Formula	Symmetry	Case	Theory	Remark	Result
amorphous Al2O3 with 7.2 OH per nm²	-	Si atom (in Cl5Si2; bonded to 3 Cl and Si) of the adsorbed product of the step O-H* + Si2Cl6 → O-Si(SiCl3)Cl2* + HCl (SiCl3 = trichlorosilyl), coverage 0.90 per nm²	PBEsol ΔSCF on r²SCAN+rVV10 geometries	its lab check passed, but had no case like this; one small patch, and a learned potential made the glass; the surface is metastable, as it has a lower form; the product may have lower forms	core-level Si 2p3/2 binding energy (from the vacuum level of the adsorbate-free surface, calibrated to one measured line) 107.78 eV
SiH2Cl2(ads) → SiHCl2(ads) + H(ads) on Si-terminated NiSi2(111), CH2CHCH2-precovered at 5.2 nm⁻²	-	simulation cell of 1.15 nm² in the surface plane	rev-vdW-DF2	this method missed its lab check on clean surfaces' barriers; the layer has a lower arrangement that the search missed; the barrier may be too high, as the path starts above the reactants' lowest state; the surface itself rearranges; the layer rearranges into a higher form than its reference, and a lower one may exist; the search may have missed a lower arrangement of the layer	energy of the transition state relative to the gas-phase reactant 1.39 eV; energy of the transition state less that on the clean surface, both relative to the gas 1.25 eV
tin-doped α-Ga2O3 (R-3c), 3.12% Ga-site substitution, 1.3×10²¹ cm⁻³	-	regularly spaced neutral dopants, constrained to the pristine r2SCAN cell	DFT (r2SCAN)	not checked against measurements	change from spin-orbit coupling in the Fermi level's depth in the band (undoped host with as many electrons in rigid bands) 0.000 eV
ZrSi2	Cmcm	Ni migration by the vacancy mechanism, on Zr's site, paired with a vacancy of Zr, axes c < a < b, rich limits set by the pure elements or spontaneous vacancies, ignoring other compounds	optB86b-vdW on r²SCAN geometries	the same calculation in r2SCAN missed its lab check; diffusion in real samples may be far faster	activation energy of diffusion with equilibrium vacancies (Zr-rich) 6.72 eV; activation energy of diffusion with equilibrium vacancies (Si-rich) 4.71 eV
amorphous indium gallium zinc oxide with an atomic ratio of In:Ga:Zn = 1:2:1	-	O atom (bonded to 2 In, 1 Ga and 1 Zn; 3.46 Å from the defect) at an O vacancy (charge 0; the missing O was bonded to 1 In, 1 Ga and 1 Zn; nearest metals Ga at 1.7 Å, Zn at 1.7 Å, In at 2.9 Å, Ga at 3.1 Å and Ga at 3.2 Å)	LAK on r²SCAN geometries	such values missed their lab check; a learned potential made the glass; includes a lasting rearrangement of the glass	quadrupole coupling C_Q of ¹⁷O 4.58 MHz
amorphous indium gallium zinc oxide with an atomic ratio of In:Ga:Zn = 4:1:1	-	In atom (neighbours O at 2.11, 2.13, 2.15, 2.15 and 2.19 Å; H at 1.95 Å; nearest metal In at 2.98 Å; 1.95 Å from the defect) at an O vacancy holding two H (charge +2; as one H on metal and a hydroxyl; the missing O was bonded to 4 In; nearest metals In at 2.1 Å, In at 2.3 Å, In at 2.5 Å, In at 2.6 Å and Ga at 3.3 Å)	DFT (r2SCAN)	such values missed their lab check, which had only other elements; a learned potential made the glass; the sign means little, as η is near 1	quadrupole coupling C_Q of ¹¹⁵In 102 MHz; field-gradient asymmetry η 0.99
gas-phase protolysis Sc(acac)3 + CH3OH → Sc(CH3O)(acac)2 + Hacac	-	Hacac: acetylacetone (enol), acac: acetylacetonate	collision-limit rate theory on r²SCAN-D4//ωB97X-D3(BJ)	the same calculation in ωB97M-V missed its lab check on rates; no saddle was found, and the real rate may be far lower	log10 of an upper bound on the rate constant in cm³ molecule⁻¹ s⁻¹ (100 °C, high-pressure limit) -17.4; log10 of an upper bound on the rate constant in cm³ molecule⁻¹ s⁻¹ (200 °C, high-pressure limit) -15.4; log10 of an upper bound on the rate constant in cm³ molecule⁻¹ s⁻¹ (300 °C, high-pressure limit) -14.1; log10 of an upper bound on the rate constant in cm³ molecule⁻¹ s⁻¹ (400 °C, high-pressure limit) -13.2
gaseous Mo(NH2NH)(OH)Cl3	-	-	ωB97M-V//ωB97X-D3(BJ)	-	ground-state spin multiplicity 2
beta-gallia	-	Co_Ga defect, 6-fold O-coordinated Ga site, mean distance 2.00 Å, total magnetic moment 1 μB for q = +1 and 0 μB for q = 0	HISS	the spin is unsure	mass-weighted displacement ΔQ between the charge states (+1/0) 1.13 amu^½ Å; largest displacement of an atom between the charge states (+1/0) 0.06 Å
amorphous In-Ga-Zn oxide (In:Ga:Zn = 1:3:6)	-	O atom (neighbours Ga at 1.87 Å (which has 5 O), Zn at 1.87 Å (4 O), Zn at 2.00 Å (5 O); 3.89 Å from the defect) at an O vacancy holding one H (charge -1; as H on metal; the missing O was bonded to 1 In, 1 Ga and 2 Zn; nearest metals Zn at 1.5 Å, Ga at 1.7 Å, Zn at 2.0 Å, In at 2.6 Å and Ga at 3.5 Å)	LAK ΔSCF on r²SCAN geometries	not checked against measurements; a learned potential made the glass; metals trap two of the electrons, and in HSE06 such forms are almost never as stable as charge +1; without the cell's charged background, about 0.2 eV higher per unit of positive charge	core-level O 1s binding-energy shift (relative to its element's mean in the defect-free film) -0.35 eV
AlN(10-10) with OH singly capping each uppermost Al and H singly capping each uppermost N, at an adsorbed HCl loading of 6.5 per nm²	-	removal of one surface atom as NH3(g), lateral cell area of 0.93 nm²	r²SCAN+rVV10	not checked against measurements; a rebuilt layer, which a real surface needn't reach; an upper bound; the starting surface has a lower form	removal energy (at the easiest site found, with any ligands taken from the surface) 0.68 eV
*CH3CH2OH → *CH3CH2O + *H on CH2CHCH2*-precovered Rh(111), 3.0 CH2CHCH2* nm⁻²	-	simulation cell of 1.01 nm² in the surface plane	r²SCAN+rVV10//rev-vdW-DF2	the same calculation in rev-vdW-DF2 missed its lab check on clean surfaces' barriers; the slab's lower magnetic state isn't used; it binds differently on the clean surface	energy of the transition state less that on the clean surface, both relative to the gas 0.01 eV
bixbyite In2O3	Ia-3	Br on O's site, net spin 1 μB at charge +2 and 0 μB at charge +1	HISS	the host also self-traps holes; such values missed their lab check	vertical photoionization energy (hole release from charge +2) 2.24 eV
isolated Bi adatom on the bare TaC(100) surface	-	before reaction with the surface	RPBE	the same calculation in r2SCAN+rVV10 missed its lab check	binding energy against the free atom (positive if bound) 2.27 eV
Sn diffusion along the Cu(111)/β-Si3N4(0001) coincidence interface	-	periodic interface cell with 9:1 surface cells, 0° between the lattices, Si3N4 strain -0.3% × -0.3%	DFT-PBEsol	the same calculation in r2SCAN missed its lab check; an idealized interface	activation energy including any defect formation (along [-101]) 1.74 eV; activation energy including any defect formation (along [1-21]) 1.74 eV
pristine ruthenium (0001) substrate	-	C atom (bonded to 2 H, N and C; one of 8 alike) of intact adsorbed Hf(NEt2)4, adsorbed at a surface density of 0.63 × 10¹⁴ per cm²	RPBE ΔSCF on r²SCAN+rVV10 geometries	its lab check passed, but had no case like this	core-level C 1s binding energy (from the Fermi level, calibrated to one measured line) 285.52 eV
a Ge dangling bond (backed by two Si and one Ge) with added SH near the interface of SiO2 on relaxed Si0.5Ge0.5(001)	-	0.9 Å into the Si0.5Ge0.5 from interface 1	HISS	one site in one model; shallow levels aren't counted; a lower structure may be missing	stable charge across the gap of Si0.5Ge0.5 0.00 e
wurtzite GaN	P63mc	Si on Ga's site next to interstitial H, net spin 1 μB at charge +1 and 0 μB at charge 0	DD-r²SCAN + one-dimensional multiphonon theory with HSE06 coupling	one charge is never the lowest (negative U); the pair isn't bound at some charges; such values missed their lab check badly, and real capture can be far faster	direct multiphonon capture cross-section at 300 K (electron capture at charge +1) 1.6e-14 cm²
neutral aqueous hydrolysis of Si(OH)3-F at the Si–F bond	-	with 1 more explicit water, in pure H2O, adduct-forming associative path	ωB97M-V/C-PCM//B3LYP-D4	this method missed its lab check	Gibbs energy of the reactant complex relative to the separated reactants (25 °C) 8.7 kJ/mol; Gibbs energy of the intermediate relative to the separated reactants (adduct, 25 °C) 37.4 kJ/mol; Gibbs energy of the second transition state relative to the separated reactants (Si-F breaks and 2 H transfers, 25 °C) 102.7 kJ/mol; Gibbs energy of the product complex relative to the separated reactants (25 °C) 36.9 kJ/mol
hafnium zirconate	Pc, #7	Al_Zr–H_i, spin-polarized, total moment 1 μB at charge state -1 and 0 μB at charge state -2, not the lowest-energy structure but a metastable one at charge state -1	hybrid DFT (HSE06)	one charge is never the lowest (negative U)	mass-weighted displacement ΔQ between the charge states (-1/-2) 5.06 amu^½ Å; largest displacement of an atom between the charge states (-1/-2) 0.55 Å
normal spinel magnesium aluminum oxide	-	Fe_i defect, dopant-favourable growth limit, μ_Fe − μ_Fe(elemental) = 0 eV	r²SCAN with HSE06 band edges	a lower state may be missing; an unsure finite-size correction; not checked against measurements	formation energy with Fermi level at valence band top (charge +4) -5.12 eV; formation energy with Fermi level at valence band top (charge +3) -4.84 eV
amorphous oxide of In and Ga in the atomic ratio 3:1	-	O atom (bonded to 4 In; to 5 In without the defect; 2.83 Å from the defect) at an O vacancy (charge 0; the missing O was bonded to 3 In and 1 Ga; nearest metals Ga at 1.6 Å, In at 2.0 Å, In at 2.3 Å, In at 2.7 Å and Ga at 3.4 Å)	DFT (r2SCAN)	such values missed their lab check; a learned potential made the glass; it may ionize in a larger cell	quadrupole coupling C_Q of ¹⁷O -1.94 MHz; field-gradient asymmetry η 0.22
β-ZrF4(100) slab with one ZrF4 unit added	-	ligand transfer F* + AlCl(CH3)2 → Cl* + AlF(CH3)2, which hands Cl to the added Zr atom (originally bonded to 6 F; already with 2 Cl in place of as many F), lateral cell area of 1.54 nm²	transition-state theory on HSE06-D3(BJ)//r²SCAN+rVV10	r2SCAN+rVV10 missed its lab check on barriers; a higher saddle may lie on the way; a lower path may exist; the barrier may be largely the molecule's release from another site; the products lie above the transition state	log10 of the rate of crossing the barrier in s⁻¹ (from the gas at 1 Torr, per free site, 350 °C) 2.9; log10 of the rate constant of crossing the barrier in s⁻¹ (from the adsorbed state, 150 °C) -1.3; log10 of the rate constant of crossing the barrier in s⁻¹ (from the adsorbed state, 250 °C) 1.3; log10 of the rate constant of crossing the barrier in s⁻¹ (from the adsorbed state, 350 °C) 3.1
clean (-111) face of ZrO2 in the monoclinic phase	-	C atom (bonded to 2 H and 2 C; one of 2 alike) of intact adsorbed BuSH, adsorbed at a surface density of 0.75 × 10¹⁴ per cm²	r²SCAN ΔSCF on r²SCAN+rVV10 geometries	its lab check passed, but had no case like this; at best metastable, as a reacted form is lower	core-level C 1s binding energy (from the vacuum level of the adsorbate-free surface, calibrated to one measured line) 289.87 eV
amorphous oxide of In and Zn in the atomic ratio 1:3	-	O atom (bonded to 3 In and 2 Zn; 3.21 Å from the defect) at an O vacancy holding one H (charge +1; as H on metal; the missing O was bonded to 1 In and 3 Zn; nearest metals Zn at 1.7 Å, Zn at 2.2 Å, In at 2.2 Å, Zn at 2.5 Å and Zn at 3.2 Å)	LAK on r²SCAN geometries	such values missed their lab check; a learned potential made the glass	quadrupole coupling C_Q of ¹⁷O -2.28 MHz
β2(2×4) GaAs (001) slab with an otherwise bare surface	-	reaction PH3(g) + Cl* → PH2* + HCl(g) (exchange with a surface group; the molecule's H atom bonds to the surface group's Cl atom, and the rest of the molecule stays on the surface) at a surface Ga atom at the trench's edge, adjacent As-H group, surface supercell of 2.55 nm²	r²SCAN+rVV10	-	zero-point correction to the activation barrier (from the adsorbed state) -0.15 eV; zero-point correction to the transition-state energy (relative to the separated reactants) -0.06 eV; zero-point correction to the adsorption energy before reaction 0.08 eV; zero-point correction to the reaction energy (from the separated reactants to the separated products) -0.03 eV
(101)-oriented α-cristobalite SiO2 with a single-silanol surface concentration of 4.9 × 10¹⁴ cm⁻²	-	C atom (in C6H16HfN2O; bonded to 3 H and C; one of 2 alike) of the adsorbed product of the step O-Hf(NEtMe)3* + O → O-HfO(NEtMe)2* + NEtMe (earlier: Hf(NEtMe)4 binds at O-H and loses NEtMe as HNEtMe), adsorbed at a surface density of 0.61 × 10¹⁴ per cm²	r²SCAN ΔSCF on r²SCAN+rVV10 geometries	not checked against measurements; the product may have lower forms	core-level C 1s binding-energy shift (relative to C bonded to 3 H and C in gaseous Hf(NEtMe)4) 0.17 eV; initial-state part of the C 1s shift (relative to C bonded to 3 H and C in gaseous Hf(NEtMe)4) 1.04 eV; final-state (screening) part of the C 1s shift (relative to C bonded to 3 H and C in gaseous Hf(NEtMe)4) -0.87 eV
dissociation of adsorbed CoH into adsorbed Co and adsorbed H on Co/Si-terminated CoSi2(110)	-	-	optB88-vdW//rev-vdW-DF2	the same calculation in rev-vdW-DF2 missed its lab check	activation barrier from the adsorbed reactant 0.31 eV
bare C54-TiSi2(001)	-	C atom (bonded to 3 H and C, and to Ti of the surface; one of 2 alike) of intact adsorbed Ti(OiPr)4, coverage 0.64 per nm²	PBEsol ΔSCF on r²SCAN+rVV10 geometries	not checked against measurements; the thin slab distorts; the surface is metastable, as it has a lower form	core-level C 1s binding-energy shift (relative to C bonded to 3 H and C in gaseous Ti(OiPr)4, after adding the adsorbate-free surface's work function) -1.29 eV
Pt(CO)(a) → Pt(a) + CO(a) on the (111) face of platinum	-	-	optB88-vdW//rev-vdW-DF2	this method puts whole depositions too far uphill	reaction energy (each species adsorbed separately) 0.33 eV
hydroxylated monoclinic HfO2 (-111) facet with 2.3 terminal OH and 2.3 μ-OH groups per nm²	-	surface O atom (bonded to 3 Hf, and to Zn of the adsorbate; 1.4 Å below the adsorbate-free surface's top heavy atom) beside intact adsorbed ZnMe2, adsorbed at a surface density of 0.76 × 10¹⁴ per cm²	HSE06 ΔSCF on r²SCAN+rVV10 geometries	its lab check passed, but had no case like this	core-level O 1s binding energy (from the vacuum level of the adsorbate-free surface, calibrated to one measured line) 534.94 eV; core-level O 1s binding-energy shift (relative to the substrate's own line) -0.25 eV
gas-phase dissociative ionization e⁻ + SiMe3(iBu) → SiMe2(iBu) + CH3⁺ + 2 e⁻	-	-	CCSD(T)//ωB97X-D3(BJ)	not checked against measurements	thermochemical threshold energy at 0 K 13.71 eV